Task: estimate the HSE06 result for monoclinic RhI2Br [C2/m, #12].
Answer: computed Eg^dir 2.13 eV

Task: estimate the r2SCAN+U result for trigonal CrPaTcO6 [P312, #149].
Answer: E_form -2.78 eV/atom

Task: estimate the r2SCAN+rVV10 result for trigonal Ba2Pd4GaSn [P-3m1, #164].
Answer: E_form -0.69 eV/atom

Q: What does r2SCAN give for tetragonal MnNiIr2 [P4/mmm, #123]?
A: The highest magnetic moment on any atom is 3.25 Bohr magnetons, the spontaneous magnetization is 0.00 T, the Fermi-level spin polarization magnitude is 0.0 % and the energy of the lowest non-ferromagnetic order relative to the ferromagnetic state is -195 meV per magnetic atom.